First-principles data

| Crystal | Symmetry | Case | experiment | Method | Remark | Result |
|---|---|---|---|---|---|---|
| CaF2-type AuIn2 | - | - | a = 6.502 Å (fluorite), density 10.3 g/cm³ | GGA-PBE | - | unit cell dimension a 6.689 Å; mass per unit volume 9.468 g/cm³; mean nearest-neighbour distance 2.896 Å; minimum nearest-neighbour distance 2.896 Å |
| MnFeCo | I4mm, No. 107 | - | - | GGA-PBEsol | doubtful | unit cell dimension a 2.421 Å; length of lattice vector c 10.40 Å |
| zinc-blende CdS | - | - | a = 5.818 Å (β (cubic)), density 4.82 g/cm³ (cubic) | GGA-PBEsol | - | unit cell dimension a 5.832 Å; mass per unit volume 4.837 g/cm³; mean nearest-neighbour distance 2.526 Å; mean separation ⟨d⟩ between sulfur and its 4 closest neighbors 2.526 Å |
| vacancy-ordered double perovskite Rb2HfCl6 | - | - | - | GGA-PBE | - | unit cell dimension a 10.41 Å; mass per unit volume 3.306 g/cm³; mean nearest-neighbour distance 2.732 Å; nearest-neighbor distance averaged over Cl atoms 2.460 Å |
| WCrS2Se2 | P3m1, No. 156 | - | - | PBE+D3(BJ) | - | unit cell dimension a 3.161 Å; length of lattice vector c 12.31 Å |
| zinc-blende GaN | - | - | a = 4.5 Å (cubic) | GGA-PBE | - | unit cell dimension a 4.549 Å |
| Ga2NAs | R3m, No. 160 | - | - | GGA-PBEsol | - | unit cell dimension a 3.582 Å; length of lattice vector c 18.38 Å; mass per unit volume 5.572 g/cm³; mean nearest-neighbour distance 2.097 Å; minimum nearest-neighbour distance 1.938 Å |
| MnFeCoNi | Pmm2 | - | - | GGA-PBEsol | - | unit cell dimension a 2.437 Å; lattice constant b 3.474 Å; length of lattice vector c 4.886 Å; mass per unit volume 9.169 g/cm³; mean nearest-neighbour distance 2.396 Å; minimum nearest-neighbour distance 2.383 Å |
| GeSi5N8 | Pm, No. 6 | - | - | GGA-PBEsol | - | unit cell dimension a 7.678 Å; lattice constant b 2.939 Å; length of lattice vector c 7.702 Å |
| CaBi2O6 | Pmn21, No. 31 | - | - | r²SCAN | - | unit cell dimension a 8.013 Å; lattice constant b 5.808 Å; length of lattice vector c 5.559 Å; mass per unit volume 7.111 g/cm³; mean nearest-neighbour distance 2.117 Å; mean separation ⟨d⟩ between calcium and its 6 closest neighbors 2.389 Å |
| Ga3AlN2P2 | P3m1, No. 156 | - | - | GGA-PBEsol | - | unit cell dimension a 3.489 Å; length of lattice vector c 11.52 Å |
| MgZnTe2 | P3m1, No. 156 | ε_biaxial = -0.8%, strain plane (0001) | - | GGA-PBEsol | - | unit cell dimension a 4.365 Å; length of lattice vector c 7.342 Å |
| SiC | Amm2, No. 38 | biaxially strained by +3% in the ordered crystal's own (001) plane | - | GGA-PBEsol | - | unit cell dimension a 3.180 Å; lattice constant b 6.475 Å; length of lattice vector c 8.805 Å |
| TlGaSeTe | R3m, No. 160 | Te-site Br, substituted fraction x = 1/7 | - | r²SCAN+D3(BJ) | - | unit cell dimension a 4.096 Å; average distance from the impurity site to the 3 nearest atoms 2.695 Å; volume change per atom 0.304 % |
| Sb4S3Te3 | - | Te-site Br (site 1 of 3) in a sheet, substituted fraction x = 1/6 | - | GGA-PBEsol | - | unit cell dimension a 3.982 Å; lattice constant b 7.214 Å; z_max − z_min of the atomic positions 7.204 Å; average distance from the impurity site to the 6 nearest atoms 3.100 Å; relative change in area per atom 1.900 % |
| L12 TiCo3 | Pm-3m | Mo substituting for Ti, 1 in 8 | - | GGA-PBEsol | - | unit cell dimension a 3.523 Å; average distance from the impurity site to the 12 nearest atoms 2.484 Å; volume change per atom -1.633 % |
| ScInO3 | R3c, No. 161 | - | - | GGA-PBEsol | - | unit cell dimension a 5.397 Å; length of lattice vector c 14.40 Å; mass per unit volume 5.701 g/cm³; mean nearest-neighbour distance 2.070 Å; minimum nearest-neighbour distance 2.057 Å |
| W3MoTe8 | Pmm2, No. 25 | Te-site Bi (site 3 of 4), substituted fraction x = 1/16 | - | r²SCAN+D3(BJ) | - | unit cell dimension a 3.539 Å; lattice constant b 14.21 Å; length of lattice vector c 6.099 Å; average distance from the impurity site to the 3 nearest atoms 2.860 Å; volume change per atom 0.288 % |
| Cs4AgAu3O4 | Fmm2, No. 42 | - | - | r²SCAN | - | unit cell dimension a 6.204 Å; lattice constant b 14.60 Å; length of lattice vector c 14.32 Å |
| GeBi2Sb2Te7 | P3m1, No. 156 | Te-site S (site 5 of 7), substituted fraction x = 1/21 | - | rev-vdW-DF2 | - | unit cell dimension a 4.330 Å; length of lattice vector c 23.63 Å; average distance from the impurity site to the 6 nearest atoms 2.974 Å; volume change per atom -1.011 % |
| InS | - | sheet | - | GGA-PBE | - | unit cell dimension a 3.919 Å; mean nearest-neighbour distance 2.551 Å; z_max − z_min of the atomic positions 5.183 Å; mean separation ⟨d⟩ between indium and its 4 closest neighbors 2.620 Å |
| WGeSi | Cm | Ga substituting for Si (next to 5 Ge and 5 W), 1 in 12 | - | r²SCAN | - | unit cell dimension a 8.656 Å; lattice constant b 3.267 Å; length of lattice vector c 12.68 Å; average distance from the impurity site to the 10 nearest atoms 2.692 Å; volume change per atom 0.446 % |
| Li2TaNbO6 | R3 | Mo substituting for Ta, 1 in 4 | - | GGA-PBE | - | unit cell dimension a 5.182 Å; length of lattice vector c 13.94 Å; average distance from the impurity site to the 6 nearest atoms 1.983 Å; volume change per atom -0.397 % |
| Co3ZnSi5 | P3m1 | - | - | GGA-PBE | - | unit cell dimension a 3.788 Å; length of lattice vector c 9.584 Å |